vdW-DF3-opt2 gives orthorhombic Hg2 Pb3 Te6 Zn1 [Cmmm] a density of states within about 0.4 eV of the Fermi level of 0.358 states/eV per atom. AM05 gives TaCr2 [P63/mmc] a density of states within about 0.4 eV of the Fermi level of 0.994 states/eV per atom. GGA-PBEsol gives Ni8AgAu3 [P-6m2] (on the lattice of Ni8AgIn3) a density of states within about 0.4 eV of the Fermi level of 1.710 states/eV per atom, a spin polarisation near the Fermi level of -52.03 % and a largest spin moment on one atom of 0.497 μB. BEEF-vdW gives monoclinic Al7 Co2 Mn2 [C2/m] a density of states within about 0.4 eV of the Fermi level of 0.613 states/eV per atom, a spin polarisation near the Fermi level of -7.29 % and a largest spin moment on one atom of 1.800 μB. GGA-PBEsol predicts that tetragonal Co1 Mn1 P2 [P4/mmm] (6 GPa) has a density of states within about 0.4 eV of the Fermi level of 0.821 states/eV per atom, a shear modulus (Hill average) of 102.8 GPa, a Young's modulus (Hill average) of 272.7 GPa, a Poisson's ratio (Hill average) of 0.327, a longitudinal speed of sound in a polycrystal of 7.484 km/s and a transverse speed of sound in a polycrystal of 3.796 km/s. DFT-LDA predicts that orthorhombic Ag2 Al1 Te4 Zn1 [Ama2] has a density of states within about 0.4 eV of the Fermi level of 0.340 states/eV per atom. HSE06 hybrid DFT gives tetragonal Hf6 In1 Pb1 Zn4 [I4/mmm] ((001) in-plane biaxial strain of +3%, no out-of-plane cell relaxation) a density of states within about 0.4 eV of the Fermi level of 0.600 states/eV per atom, an energy relative to the unstrained cell of 24.67 meV/atom and a mean in-plane stress, positive in tension of 6.347 GPa. rMGGAC predicts that monoclinic ordered ZrIrSi0.75Ge0.25 [Pm] has a density of states within about 0.4 eV of the Fermi level of 0.502 states/eV per atom. r2SCAN meta-GGA gives tetragonal Fe6 Ir1 Pt1 Ti8 [I4/mmm] a density of states within about 0.4 eV of the Fermi level of 0.705 states/eV per atom. rev-vdW-DF2 predicts that trigonal S8 Sn3 Ta1 [P-3m1] ((0001) in-plane biaxial strain of -1.5%, no out-of-plane cell relaxation) has a density of states within about 0.4 eV of the Fermi level of 0.179 states/eV per atom, an energy relative to the unstrained cell of 5.535 meV/atom and a mean in-plane stress, positive in tension of -2.675 GPa. MN15-L predicts that Mn3Pt12Cu [P4/mmm] has a density of states within about 0.4 eV of the Fermi level of 0.725 states/eV per atom, a spin polarisation near the Fermi level of -0.27 % and a largest spin moment on one atom of 4.317 μB. GGA-PBEsol predicts that tetragonal Hf3 Ir2 Ru4 Sc3 [P4/mmm] has a density of states within about 0.4 eV of the Fermi level of 0.291 states/eV per atom, a shear modulus (Hill average) of 90.04 GPa, a Young's modulus (Hill average) of 234.2 GPa, an elastic constant C11 of 315.7 GPa, an elastic constant C12 of 146.2 GPa and an elastic constant C13 of 121.7 GPa. HSE12s predicts that rhombohedral Cu2 Rh7 Sr3 [R-3m] (2.5 GPa) has a density of states within about 0.4 eV of the Fermi level of 0.584 states/eV per atom. rev-vdW-DF2 predicts that trigonal S5 Te3 V3 Zr1 [P3m1] (remark: doubtful) has a density of states within about 0.4 eV of the Fermi level of 0.690 states/eV per atom, a spin polarisation near the Fermi level of -8.40 % and a largest spin moment on one atom of 0.698 μB. rVV10 gives trigonal ordered NbMoS3.5Se0.5 [P3m1] a density of states within about 0.4 eV of the Fermi level of 0.380 states/eV per atom. HSE06 hybrid DFT gives Fe2Co2Cu5Au3 [Cm] (-1% biaxial strain in the (001) plane) a density of states within about 0.4 eV of the Fermi level of 0.265 states/eV per atom, a spin polarisation near the Fermi level of -15.29 % and a largest spin moment on one atom of 3.248 μB.